Crystal; System; Functional; Remark; ¹⁷O NMR quadrupolar coupling parameter C_Q [MHz]
amorphous InGaZnO4 (cooled at 270 K/ps); "O atom (bonded to 1 In, 2 Ga and 1 Zn; 3.01 Å from the defect) at an O vacancy holding one H (charge -1; as H on metal; the missing O was bonded to 2 In and 1 Ga; nearest metals In at 1.8 Å, Ga at 2.1 Å, In at 2.4 Å, In at 3.5 Å and Ga at 3.5 Å)"; LAK on r²SCAN geometries; "such values missed their lab check; a learned potential made the glass; it may ionize in a larger cell; metals trap two of the electrons, and in HSE06 such forms are almost never as stable as charge +1; the sign means little, as η is near 1"; -1.10